First-principles data

## Sr2Bi2Ti2OF2 in I4/mmm, neutral F-site vacancy (V_F), fluorine-rich environment
r²SCAN results
ΔEf: 6.59 eV